Computed values

| Formula | Space group | System | Functional | Remark | Result | expt. |
|---|---|---|---|---|---|---|
| SnSi2O6 | C2/c | - | G0W0@r2SCAN (with r2SCAN's spin-orbit coupling added) | - | minimum vertical band gap from one-shot GW with spin-orbit coupling 6.76 eV; calculated offset of the smallest direct gap above the band gap in G0W0 with SOC 0.07 eV | - |
| Y11Ge10 (112) surface | I4/mmm, #139 | - | DFT-r2SCAN | - | E_surf 1.17 J m-2 | - |
| Sc7BCl12 | R3, #146 | - | DFT-r2SCAN | - | magnetic moment per atom 0.00 μB per atom | - |
| Li3F2 | R-3m, #166 | - | r2SCAN+rVV10 | - | formation energy from the elements -2.48 eV atom⁻¹ | - |
| zinc-blende AlSb | - | - | r2SCAN+rVV10 | - | lattice contribution to the thermal conductivity along a at 300 K (Boltzmann transport, r2SCAN functional) 56.30 W m⁻¹ K⁻¹; component of the lattice thermal conductivity tensor along b at 300 K (DFT-r2SCAN, BTE) 56.30 W m⁻¹ K⁻¹; c-axis lattice thermal conductivity at 300 K from the Boltzmann transport equation with r2SCAN 56.30 W m⁻¹ K⁻¹; phonon mean free path at which the normalized cumulative κL reaches 0.5 (BTE with r2SCAN, T = 300 K) 322.8 nm; mean κ_lat at 300 K with no phonon–isotope scattering (r2SCAN phonon BTE) 58.70 W m⁻¹ K⁻¹; τ_4ph⁻¹/τ_tot⁻¹ for heat-carrying modes (r2SCAN-BTE, T = 300 K) 21.0 % | thermal conductivity = 0.59 W/(cm K), or 59 W/(m K) (zincblende), thermal conductivity = 0.6 W/(cm K) (298 K, lattice part) |
| tetragonal Mo5Si3 | - | - | DFT-r2SCAN | - | transport spin polarization (negative if minority spins dominate) 0.00 %; minimum plasma energy ħω_p over all directions 3.21 eV; intraband plasma frequency maximised over crystal directions 3.51 eV; ρ0λ 16.1 10⁻¹⁶ Ω m²; resistivity times electron mean free path along the axis where the product is smallest 15.3 10⁻¹⁶ Ω m²; resistivity × electron MFP, worst axis 18.0 10⁻¹⁶ Ω m² | - |
| Sc5AsTe5 | C2/m, #12 | - | r2SCAN+rVV10 | - | magnetic moment per atom 0.00 μB per atom | - |
| BaMg2P2 | P-3m1, #164 | - | PBEsol, with the gap widened to HSE06's | - | ion-clamped dielectric constant (Eg increased to the HSE06 value) 7.7; static permittivity εs (HSE06-corrected band gap) 16.5 | - |
| MgBeSe2 | I-42d, #122 | - | DFT-r2SCAN | - | volume per atom 21.3 A^3/atom | - |
| MgPdIn4 | I4/mcm, #140 | - | DFT-r2SCAN | - | bulk modulus B 64 GPa | - |
| 1T-SnS2 | - | temperature: 300, mass of: S, mass: 79.0 | Boltzmann equation in r2SCAN+rVV10, with S's mass set to 79 | - | Tr(κph)/3 at T = 300 K from the phonon Boltzmann equation at the r2SCAN level, with one atomic species assigned a different mass 9.47 W m⁻¹ K⁻¹; largest eigenvalue of κ_lat (r2SCAN, phonon BTE, T = 300 K, one element's mass altered) 13.33 W m⁻¹ K⁻¹; r2SCAN BTE phonon thermal conductivity κph in the direction of poorest heat conduction at 300 K, with one element assigned a different mass 1.74 W m⁻¹ K⁻¹; lattice thermal conductivity anisotropy κ_max/κ_min at 300 K with one element's mass changed (BTE, r2SCAN) 7.64; orientationally averaged lattice thermal conductivity κl at 300 K with monoisotopic elements and mass substitution on one species (Peierls–Boltzmann equation, r2SCAN) 9.60 W m⁻¹ K⁻¹; average phonon linewidth-to-frequency ratio at 300 K from the r2SCAN Boltzmann transport equation with the mass of one element modified 1.29 % | - |
| LiTiO2 | I41/amd, #141 | - | DFT-r2SCAN | - | magnetic moment per atom 0.00 μB per atom | - |
| SrMgCl4 | P2/c, #13 | temperature: 300 | Boltzmann equation in r2SCAN | - | average lattice thermal conductivity at 300 K (r2SCAN) 0.90 W m⁻¹ K⁻¹; lattice thermal conductivity along the least conductive direction at 300 K (BTE, r2SCAN) 0.78 W m⁻¹ K⁻¹; lattice thermal conductivity anisotropy ratio κ_max/κ_min at 300 K (BTE, r2SCAN) 1.42; r2SCAN BTE mode-averaged phonon linewidth normalized by frequency at 300 K 6.70 %; off-diagonal share of the lattice thermal conductivity at 300 K from r2SCAN Boltzmann transport 32.00 % | - |
| La2PbO | R-3m | - | DFT-HSE06 | - | density ρ 8.34 g/cm³; E_compound − E_competing phases 267 meV per atom | - |
| Dy2Rh3In | P-3m1, #164 | - | DFT-r2SCAN | - | density ρ 11.25 g/cm³; E_compound − E_competing phases 19 meV per atom; Fermi-level density of states 0.32 per eV per atom | - |
| Dy3Cu3Sb4 (321) surface | I-43d, #220 | - | DFT-r2SCAN | may be polar | E_surf 1.15 J m-2 | - |
| PbBrCl | Pnma, #62 | - | DFT-HSE06 | - | calculated band gap 4.34 eV | - |
| Sc4Sb3 | I-43d | - | r2SCAN+rVV10 | - | shear elastic modulus 42 GPa; modulus of elasticity 107 GPa | - |
| CsHg3Bi (112) surface | Cmcm, #63 | - | r2SCAN+rVV10 | - | E_surf 0.43 J m-2 | - |
| CaHgO2 | R-3m | - | r2SCANh | - | formation energy from the elements -1.91 eV atom⁻¹ | - |
| Ag2NiGeO4 | P2/m, #10 | - | r2SCAN+U | - | volume per atom 11.9 A^3/atom | - |
| Sr2CaRh | Pnma | spin-orbit: if heavy | linear response in r2SCAN | - | r2SCAN e-ph coupling parameter λ (incl. SOC correction, if any) 0.15 | - |
| ZnIn2SnO6 | R3, #146 | - | r2SCANh | - | magnetic moment per atom 0.00 μB per atom | - |
| beta-RuP4 | P-1, #2 | - | DFT-r2SCAN | - | formation energy from the elements -0.53 eV atom⁻¹ | - |